First-principles data

formula, space group, theory, remark, average electron effective mass [m_0]
ZnCaSbH, R-3m, r²SCAN, -, 0.52
Au6Fr2Se3S, Cm, r²SCAN, doubtful, 0.35
ScLi2BO4, I-4, AM05, -, 1.19
intermetallic BaCa2Bi2, P-3m1, HSE06, doubtful, 0.47
Cs4STe, R-3m, GGA-PBEsol, -, 0.32
YSc2AlN4 (yttrium scandium aluminum nitride), Cmmm, r²SCAN, doubtful, 0.30
half-Heusler IrZrSb, -, r²SCAN+D3(BJ)+SOC, -, 0.41
intermetallic VIrSn, F-43m, LDA, doubtful: the gap is so narrow that the bands may be inverted, 0.35
rubidium dibromoiodate (RbIBr2), P6_3/mmc, LDA, -, 0.91
RbLiSeO4, F-43m, GGA-PBEsol, -, 0.68
BeZn4STe4, I-4, PBEsol+D3(BJ), -, 0.12
Ba2HFI2, P-4m2, GGA-PBEsol, -, 0.49
Pb5SSe3Te, I4mm, r²SCAN, -, 0.44
Li2CaTiO4 (lithium calcium titanium oxide), I-42m, sX-LDA, -, 1.88
Sc2AlIn3Se6 (scandium aluminum indium selenide), Cm, HSE06, "doubtful: the cells may differ in a second way, such as a distortion that only some of them made, so their differences needn't come from the stated change", 0.66
Sr3Ca3Ga4As8 (strontium calcium gallium arsenide), C2, GGA-PBEsol, -, 0.32